Computed values

Crystal	System	Theory	Remark	Result
V_As–F complex near the pseudomorphic In$_{0.5}$Ga$_{0.5}$As/InP(001) interface	0.8 Å into the In0.5Ga0.5As from interface 1	r2SCAN	one site in one model; one charge is only metastable; the same calculation in HSE06 missed its lab check	Fermi level position above the In$_{0.5}$Ga$_{0.5}$As VBM where the stable charge state changes between +2 and +1 0.28 eV
transition state in the aqueous cleavage of the Ti-N bond of Ti(NH2)3-NHTi(NH2)3 (a cluster model of a nitrogen-rich nitride of Ti) by acid hydrolysis with H3O⁺	3 further explicit waters, etchant at 1 mol/L, hydrolysis; at this point: Ti-N breaks	B3LYP-D4/C-PCM	-	imaginary frequency (absolute value) 72 cm-1
homogeneous gas-phase silylation step WBr₅ + SiHCl₃ → W(SiCl₃)Br₄ + HBr	-	transition-state theory with Eckart tunneling on r2SCAN-D4//ωB97X-D3(BJ)	not checked against measurements; strong spin-orbit coupling is left out	log10 of the high-pressure-limit rate constant (cm³ molecule⁻¹ s⁻¹) at 100 °C -31.1; log10 of the high-pressure-limit rate constant (cm³ molecule⁻¹ s⁻¹) at 200 °C -27.8; log10 of the high-pressure-limit rate constant (cm³ molecule⁻¹ s⁻¹) at 300 °C -25.6; log10 of the high-pressure-limit rate constant (cm³ molecule⁻¹ s⁻¹) at 400 °C -24.1
amorphous phase of In-Ga-Zn-O with 1:2:1 cation stoichiometry	Ga atom (bonded to 4 O at 1.83 to 1.85 Å), defect-free, quenched sample 5	HSE06 on r2SCAN geometries	such values missed their lab check; a learned potential made the glass; the sign means little, as η is near 1	C_Q(⁷¹Ga) 12.3 MHz